First-principles data

Cr at the Σ11 (113)[1-10] symmetric tilt grain boundary of fcc Cu, one segregated atom for every 0.85 nm² of boundary / r²SCAN (remark: not checked against measurements) / solute energy at the most stable free-surface site on either side of the fracture, relative to substitutional solution in bulk Cu (negative = segregates) -0.15 eV
Ar at the coincidence-site-lattice interface Cu(111)/bcc Ta(110), one impurity atom per 0.78 nm², near-coincidence match of 14:10 surface cells, in-plane rotation 10.2°, misfit accommodated by straining the tantalum 3.1% and -2.7% / r²SCAN (remark: not checked against measurements; an idealized interface, with no sites tried inside the Ta; the conductor would break within itself first) / impurity segregation energy at the cleaved Ta surface with respect to a substitutional site in the Cu bulk (negative values favour segregation) -6.00 eV